DFT results

HSE06 with spin-orbit coupling where it matters, over all directions predicts that Ba3SrTi4O12 [I4mm] (carriers: electrons) has a conduction-band effective mass of 0.67 mₑ.
r2SCAN+rVV10 predicts that Ca$_2$PbSi$_3$O$_9$ [P$\bar{1}$, triclinic] has a conduction-band effective mass of 1.22 mₑ.
r2SCAN+rVV10, without spin-orbit coupling, over all directions gives CdGaSbSe [R3m, rhombohedral] a conduction-band effective mass of 0.07 mₑ.
HSE06 with spin-orbit coupling where it matters, over all directions predicts that dolomite-type MgSn(BO$_3$)$_2$ has a conduction-band effective mass of 0.71 mₑ.
HSE06 with spin-orbit coupling where it matters, over all directions gives Sr$_2$AlNbO$_6$ (strontium aluminum niobate) [Fm$\bar{3}$m, cubic] a conduction-band effective mass of 1.15 mₑ.
r2SCAN+rVV10 gives Mg$_2$GaPN$_4$ [Pc, monoclinic] a conduction-band effective mass of 0.35 mₑ.
HSE06 with spin-orbit coupling where it matters, over all directions predicts that double perovskite Ba2MgUO6 (remark: or more) has a conduction-band effective mass of 50.00 mₑ.
r2SCAN, without spin-orbit coupling, over all directions predicts that NdCuS2 [P21/c] has a conduction-band effective mass of 0.48 mₑ.
r2SCAN+rVV10 gives MgZn$_4$O$_5$ [P3m1, trigonal] a conduction-band effective mass of 0.29 mₑ.
r2SCAN, without spin-orbit coupling, over all directions gives BeCN$_2$ [I$\bar{4}$m2, tetragonal] a conduction-band effective mass of 0.75 mₑ.
r2SCAN, without spin-orbit coupling, over all directions gives CdZn2O3 [Cmc21] a conduction-band effective mass of 0.16 mₑ.
r2SCAN+U, without spin-orbit coupling, over all directions predicts that BiCo$_8$O$_4$(PO$_4$)$_3$F$_4$ [P1, triclinic] has a conduction-band effective mass of 1.35 mₑ.
r2SCAN+rVV10, without spin-orbit coupling, over all directions predicts that Ag2AlBS4 [I-4] has a conduction-band effective mass of 0.30 mₑ.
r2SCAN+rVV10, without spin-orbit coupling, over all directions predicts that alpha-germanium nitride has a conduction-band effective mass of 0.27 mₑ.
r2SCAN, over all directions predicts that Pb$_3$Ti$_2$O$_7$ [I4/mmm, tetragonal] has a conduction-band effective mass of 0.75 mₑ.
r²SCAN gives Li$_2$CaSiO$_4$ (lithium calcium silicate) [I$\bar{4}$2m, tetragonal] a conduction-band effective mass of 0.52 mₑ.